crystal; symmetry; functional; remark; result
Al1 Ga2 N4 Sc1; P-4m2, No. 115; MN15-L; -; orientationally averaged effective hole mass (harmonic average) 0.883 m_e
Ba1 Hf1 O8 V2; P-3m1, No. 164; DFT-PBEsol; doubtful; orientationally averaged effective hole mass (harmonic average) 2.217 m_e
CsTlI2; R3m; DFT (LDA); doubtful; orientationally averaged effective hole mass (harmonic average) 1.183 m_e
ZnSiN2; I-42d; DFT-PBEsol; -; "orientationally averaged effective hole mass (harmonic average) 1.179 m_e; Voigt–Reuss–Hill shear modulus 120.3 GPa; isotropic Young's modulus in the Voigt–Reuss–Hill (VRH) scheme 303.4 GPa; c11 314.4 GPa; c12 149.2 GPa"